Computed values

Calculations on Te substituting for P in GaAl2PAs2 in Cm (1 in 6) with DFT-r2SCAN yield a lattice parameter a of 13.25 angstrom, a b-axis lattice constant of 3.985 angstrom, a unit-cell edge length c of 5.622 angstrom, a ⟨d⟩ from the doped site to its 4 NNs of 2.675 angstrom and a change in cell volume per atom of 1.809 %. Calculations on a neutral V_S center (next to 1 Mo and 2 Re) in orthorhombic Mo2ReS8W in Pmm2 (supercell size: 24 atoms) with rev-vdW-DF2 (remark: doubtful: the average over energy may be far from the value at the Fermi level itself, and can even change the other way) yield an average DOS within approximately ±0.4 eV of the Fermi level of 0.159 states/eV per atom. Calculations on the (010) surface of monoclinic BaSSe in Cc (9.9 Å slab) with DFT-PBE yield a surface energy σ of 0.5 J/m^2. With rev-vdW-DF2, we obtain for orthorhombic palladium disulfide an average DOS within approximately ±0.4 eV of the Fermi level of 0.158 states/eV per atom. With MACE-MPA-0 (machine-learned potential), we obtain for monoclinic Al6NbTa in C2/m a formation enthalpy of -0.4 eV/atom. Calculations on Si3C2Ge in Pmm2 with revPBE yield an average DOS within approximately ±0.4 eV of the Fermi level of 0.135 states/eV per atom. With PET-OMat-S (machine-learned potential), we obtain for monoclinic Hg3Mg3S5Se in Cm an arithmetic mean of the Voigt and Reuss shear moduli of 17.08 GPa, an E_Hill of 46.03 GPa, a highest Gamma-point phonon wavenumber of the calculated cell of 321.1 1/cm and an enthalpy of mixing ΔH_mix from the R3m end members MgHgS2 and MgHgSe2 of 7.623 meV per atom. Calculations on a neutral Cl vacancy (next to 3 K and 3 Na) in K2NaCl3 in P-3m1 (under -1.2% of biaxial strain in the (0001) plane ({111} on the underlying cubic axes), 24-atom cell, from the pure elements) with SevenNet-l3i5 (machine-learned potential) yield a formation enthalpy of 2.6 eV. With DFT-PBEsol, we obtain for Cu substituting for Mn in Rb2MnF4 in Fmmm (1 in 4) a net μ_spin per cell of 4.002 μ_B and a largest atomic spin magnetic moment of 4.479 μ_B. With r2SCAN+SOC, we obtain for the (100) surface of WMo3C4 in Imm2 (7.2 Å film) (remark: doubtful) an average DOS within approximately ±0.2 eV of the Fermi level of 0.359 states/eV per atom. With rVV10, we obtain for H2CoO2 in C2/m a theoretical energy separation between the highest filled and lowest empty states of 0.345 eV. With DFT (LDA), we obtain for the (11-20) surface of rhombohedral indium gallium zinc oxide in R3m (5.0 Å slab) (remark: doubtful: the cells may differ in a second way, such as a distortion that only some of them made, so their differences needn't come from the stated change) an E_vac − E_VBM of 6.1 eV.